First-principles data

crystal	system	method	remark	lower limit of log10 of the uptake rate on Mo(110) over that on chlorinated HfO2 (250 °C)	lower limit of log10 of the uptake rate on Mo(110) over that on chlorinated HfO2 (400 °C)	lower limit of log10 of the uptake rate on Mo(110) over that on chlorinated HfO2 (550 °C)	upper limit of log10 of the uptake rate on Mo(110) over that on chlorinated HfO2 (250 °C)	upper limit of log10 of the uptake rate on Mo(110) over that on chlorinated HfO2 (400 °C)	upper limit of log10 of the uptake rate on Mo(110) over that on chlorinated HfO2 (550 °C)
bare Mo(110) versus chlorinated monoclinic HfO2(-111), with 2.3 terminal Cl and 6.9 bridging Cl per nm²	initial uptake of MoO2Cl2 with no inhibitor, precursor at 10 Pa	transition-state theory on rev-vdW-DF2//r²SCAN+rVV10 (no better than guessing on published processes)	this method missed its lab check on sticking probabilities; first steps on ideal surfaces, not a film's selectivity; the limits are for a further step that takes 1 s or no time; this approach missed its lab check on selectivity; uptake on Mo(110) may be too high	8.8	8.0	7.4	15.2	15.6	15.9